{"formula": "gaseous IrHCl2⁻", "case": "doublet, anion of: dichlorohydridoiridium", "xc": "ωB97X-D3(BJ)", "zero-point energy [eV]": 0.237}
{"formula": "surface-hydroxylated m-HfO₂(1̄11) (2.3 OH_t and 2.3 OH_br per nm²)", "case": "surface O atom (bonded to 3 Hf, and to Hf of the adsorbate; 1.5 Å below the adsorbate-free surface's top heavy atom) beside the adsorbed product of the step O-H* + O-Hf(NEt2)3* → (O)2Hf(NEt2)2* + HNEt2 (earlier: Hf(NEt2)4 binds at O-H and loses NEt2 as HNEt2), 0.76 nm⁻² coverage", "xc": "r2SCAN+rVV10", "remark": "the product may have lower forms", "distance from O to its nearest bonded Hf neighbour [Å]": 2.17, "maximum O–Hf bond length [Å]": 2.27, "O–Hf(ads) bond length [Å]": 2.26}
{"formula": "α-cristobalite SiO₂ (101) with silanol number α_OH = 4.9 nm⁻² (single silanols)", "case": "surface O atom (bonded to Si, and to Mo of the adsorbate; 0.3 Å below the adsorbate-free surface's top heavy atom) beside the adsorbed product of the step O-SiMe3* + MoO2Cl2 → O-MoO2Cl* + SiMe3Cl (earlier: SiMe3(NMe2) binds at O-H and loses NMe2 as HNMe2), 0.61 nm⁻² coverage", "xc": "r2SCAN ΔSCF on r2SCAN+rVV10 geometries", "remark": "its lab check passed, but had no case like this; the product may have lower forms", "oxygen 1s ionisation energy referred to the adsorbate-free surface's vacuum level after calibration against a single measured line [eV]": 537.80, "XPS chemical shift of O 1s from the substrate component [eV]": -0.17, "O 1s CLS in the initial-state approximation, relative to the substrate peak [eV]": 0.63, "O 1s final-state shift vs. the substrate line [eV]": -0.80}
{"formula": "the aqueous half-reaction [WO(OH)(H2O)4]²⁺ + H⁺ + e⁻ ⇌ [W(OH)2(H2O)4]²⁺", "xc": "ωB97M-V/SMD//B3LYP-D4 with no outer waters", "remark": "this method missed its lab check; the method's mean absolute error on like measurements is 0.49 V", "standard electrode potential relative to the standard hydrogen electrode (SHE) [V]": -0.40}
{"formula": "Ni at the Σ3 (112)[1-10] symmetric tilt grain boundary in fcc Cu", "case": "1.6 solute atoms per nm²", "xc": "DFT (r2SCAN)", "remark": "this method missed its lab check; the solute's site lies off the boundary plane", "segregation energy at the most favorable segregation site, referenced to the lowest-energy bulk Cu site (negative means segregation is favorable) [eV]": -0.02}
{"formula": "gaseous CuCl(OH2)", "case": "name: aquachlorocopper", "xc": "ωB97X-D3(BJ)", "zero-point energy [eV]": 0.703, "harmonic frequency of the softest vibrational mode [cm⁻¹]": 106, "highest normal-mode frequency (harmonic) [cm⁻¹]": 3916}
{"formula": "Si(100)-2×1 fully covered by Cl-Si-Si-Cl dimers", "case": "recoil ejection of Cl from the surface, kick 50° from the outward normal at a random open azimuth to the Cl atom, which has 1 Cl-Si bond to the surface and is outermost, 1.18 nm² cell at 0 K", "xc": "HSE06 on r2SCAN geometries", "remark": "the same calculation in r2SCAN missed its lab check on differences between elements' cohesive energies", "rigid dissociation energy for loss of neutral Cl (no atoms relaxed) [eV]": 4.06}
{"formula": "InGaZnO₄", "sg": "P2/m", "case": "O self-interstitial (Oᵢ), Ga and Zn ordered in rows, charge -2, C1 symmetry, atom: the defect's O, with 1 Ga and 3 Zn as neighbours", "xc": "RPBE at r2SCAN's lattice", "remark": "the defect has a further local mode, which wasn't calculated; may depend on the cell's size and k-points", "Einstein wavenumber ν̃_E in the stiffest direction with the remaining atoms held fixed [cm⁻¹]": 569}
{"formula": "amorphous In-Ga-Zn oxide (In:Ga:Zn = 2:1:2)", "case": "O atom (bonded to 2 In, 1 Ga and 1 Zn at 1.91 to 2.25 Å), defect-free, quenched sample 3", "xc": "r2SCAN with semicore states", "remark": "such values missed their lab check; a learned potential made the glass", "¹⁷O quadrupolar coupling constant C_Q [MHz]": 1.91}
{"formula": "monolayer of NbOCl₂ isostructural with NbOI₂", "case": "in a form with no polar shift, on the polar form's lattice", "xc": "DFT (r2SCAN)", "remark": "not checked against measurements", "ΔE relative to the polar phase [meV per 8-atom cell]": 56.48}
{"formula": "adsorbate-free Mo(110)", "case": "one impact of a neutral 25 eV Ar atom, incident along the normal, on a line that passes 1.56 Å from Mo at the top and 1.68 Å from Mo at the top, slab at 0 K", "xc": "r2SCAN molecular dynamics", "remark": "one trajectory, not a mean", "kinetic energy of the remaining atoms at the end of the simulation (499 fs) [eV]": 5.38, "ΔE_pot(t_end = 499 fs) [eV]": 8.04, "energy dissipated by the damping representing the surrounding solid by the end of the 499 fs run [eV]": 9.50}
{"formula": "gaseous ZnEt(iPr)", "case": "name: ethyl(isopropyl)zinc", "xc": "ωB97M-V//ωB97X-D3(BJ)", "energy change on structural relaxation of the cation after vertical ionization [eV]": -0.49}
{"formula": "gas-phase reaction cyclo[C(CHCH2)CHCHCHCHCH] → cyclo[C(CHCH)CHCHCHCHCH] + H", "xc": "a collision-limit estimate on CCSD(T)//PBE0-D3(BJ) with Lindemann falloff", "remark": "not checked against measurements", "upper-limit log10 k (k in s⁻¹) at 300 °C with 100 Pa of N₂ as bath gas": -25.3}
{"formula": "the gas-phase reaction SbCl2(OSiMe3) → SbCl2 + OSiMe3", "xc": "PBE0-D3(BJ)", "Sb-L bond length in the reactant (L = leaving ligand, bound through O) [Å]": 1.906, "overall Wiberg-Mayer bond order between the leaving ligand and the rest of the complex": 0.81, "reciprocal of the compliance constant of the bond that breaks [N/m]": 376, "q_Bader(leaving ligand) in the reactant [e]": -0.61, "electronic dissociation energy to unrelaxed fragments [kJ/mol]": 374}
{"formula": "the aqueous oxidation of the Si-H bond of Si(SiH3)3-H (a cluster model of silicon) by H2O2 with H3O⁺", "case": "3 further explicit waters, etchant at 1 mol/L, its parts already together, one-step oxidation", "xc": "ωB97M-V/C-PCM//B3LYP-D4", "remark": "this method missed its lab check; probably too high, as this functional overestimates saddles with a long O-O bond", "free energy of activation ΔG_act (25 °C, max. rise from reactants or any prior minimum) [kJ/mol]": 137.3, "base-10 logarithm of the per-bond Eyring rate in s⁻¹ at 25 °C and a pre-associated etchant concentration of 1 mol L⁻¹": -11.3}
{"formula": "Si(001)-(2×1)-H surface with SB steps (unrebonded)", "case": "reaction H* + H* → H2(g) (recombinative desorption) at two neighbouring atoms of a step's edge (Si-H and Ge-H), periodic surface cell, 4.73 nm²", "xc": "RPBE//r2SCAN+rVV10", "remark": "r2SCAN+rVV10 missed its lab check on barriers; a spin crossing wasn't calculated; a state with two lone dangling bonds may have a lower, spin-polarized form; includes a rearrangement after desorption", "overall energy barrier including desorption (largest rise from any state to a later one) [eV]": 1.96}